First-principles data

formula	symmetry	case	method	result
4H-SiC	P63mc	B on Si's site next to N on C's site, 4H polytype, charge 0, C3v symmetry, atom: the defect's N, with 3 Si as neighbours	r2SCAN meta-GGA	ωE (stiffest axis, all other atoms clamped) 713 cm⁻¹; single-atom vibrational frequency along the axis of intermediate stiffness with all other atoms frozen 707 cm⁻¹; Einstein-oscillator wavenumber ν̃_E for one atom vibrating along its axis of smallest force constant in an otherwise rigid lattice 460 cm⁻¹
beta-silicon nitride	No. 176	O_N-V_N associate, charge 0, C1 but nearly Cs symmetry, atom: the defect's O, with 2 Si as neighbours	PBEsol at r2SCAN's lattice	ωE (stiffest axis, all other atoms clamped) 800 cm⁻¹
monoclinic hafnium oxide	No. 14	C_O-Nb_Hf associate, charge +2, at a 3-fold site of O, C1 symmetry, atom: the defect's C, with 1 O, 1 Nb and 1 Hf as neighbours	r2SCAN meta-GGA	ωE (stiffest axis, all other atoms clamped) 821 cm⁻¹; single-atom vibrational frequency along the axis of intermediate stiffness with all other atoms frozen 640 cm⁻¹; Einstein-oscillator wavenumber ν̃_E for one atom vibrating along its axis of smallest force constant in an otherwise rigid lattice 392 cm⁻¹